Q: What does HSE give for an aluminum atom occupying a hafnium lattice site adjacent to copper in an interstitial position in baddeleyite-type hafnium dioxide (charge +1, spin 1/2, about C1 symmetry, nucleus: Cu with 5 O at 1.90 to 2.30 Å, 1 Al at 2.49 Å and 1 Hf at 2.69 Å, part of the defect and with the most spin) (remark: transition-metal guests' couplings missed their lab check; much of the isotropic part may be the PAW potential's error; the orbital term is left out, and may be large)?
A: The isotropic ⁶³Cu hyperfine coupling a is -333 MHz.